First-principles data

Calculations on the (01-18) face of GaLi2Mg [R-3m] with DFT-r2SCAN yield a work function of 3.7 eV.